| formula | space group | method | remark | energy of mixing from FrCuO2 and FrAgO2 in the Cmcm structure [meV/atom] |
|---|---|---|---|---|
| Fr2CuAgO4 | #38 | M06-SX | doubtful: it includes the strain energy of another functional's geometry | 9.810 |